DFT results

Compound; Case; Functional; Remark; Result
bare Ru(0001); "band of the C-C stretch of CH bonded to two C and Ru (mixed with the bend of CH bonded to two C and Ru; the higher in wavenumber of 2 such; one mode per cell) at the reacting site before the step C5H5* + H* → CpH (earlier: CpH dissociates at a bond to H), 1.0 nm² cell"; r2SCAN+rVV10; not checked against measurements; surface-normal component of the infrared intensity per cell 0.0 km/mol
amorphous In-Ga oxide (In:Ga = 2:1); O atom (neighbours Ga at 2.03 Å (which has 6 O), Ga at 2.03 Å (5 O), In at 2.21 Å (6 O), In at 2.21 Å (6 O)), defect-free, quenched sample 2, 1 eV broadening, energy scale calibrated to ZnO's measured peak; r2SCAN with half a core hole; "such values missed their lab check; a learned potential made the glass"; "oxygen K-edge XAS onset (0.25 Mb cross-section threshold) 531.79 eV; O K-edge XAS centroid (528–548 eV) 539.05 eV; energy of the 1st of 3 peaks in the oxygen K-edge X-ray absorption spectrum 534.7 eV; hν at the 2nd of 3 O K-edge absorption maxima 538.7 eV; photon energy at the 3rd of 3 O K-edge absorption maxima 540.8 eV"
Si interstitial near the SiO2/Si3N4 interface; in a-Si3N4, 6.6 Å from interface 2, bonded to 4 N when q = +4 and to 1 H + 2 N + 1 Si when q = -2; HSE06; "one site in one model; a metastable level; includes a wider rearrangement of the stack; the defect moves or rebonds away from this site; not converged with the cell's size; its depth differs with its charge; this method missed its lab check; includes rebonding"; "vertical defect level above the valence band edge of amorphous Si3N4, charge state -1 to -2 4.44 eV; lattice relaxation energy following the vertical -1 → -2 transition 1.40 eV; vertical defect level above the valence band edge of amorphous Si3N4, charge state -2 to -1 0.93 eV; lattice relaxation energy following the vertical -2 → -1 transition 2.10 eV; ΔQ (-1/-2) 2.3 amu^½ Å"
zinc-blende AlAs; C_{As}–V_{As} pair, Cs-symmetric defect, net charge 0; PBEsol at r2SCAN's lattice; the defect has a further local mode, which wasn't calculated; mean bond length d_C–Al from the defect C to its 3 nearest Al atoms (64-atom host supercell, 1×1×1 k-mesh) 2.005 angstrom